Formula  Symmetry  System  Theory  Remark  Result
Ti2CN  P3m1, #156  Mo_Ti (site 1 of 6), 1 in 24  r2SCAN meta-GGA  -  lattice constant a 3.027 Å; lattice constant c 14.84 Å; mean distance from the doped site to its 6 nearest neighbours 2.163 Å; change in volume per atom 0.166 %
WCo2Ni  P4/mmm, #123  neutral Co_W, 32-atom cell, from the pure elements  optB88-vdW  doubtful: it includes the strain energy of another functional's geometry  formation energy 0.53 eV
TiSn2TaS8  P2/m  -  r2SCAN+D3(BJ)  -  formation energy -0.96 eV/atom
ThBrCl  P2_1/m, #11  S_Br, 1 in 8  rVV10  -  substitution energy 0.16 eV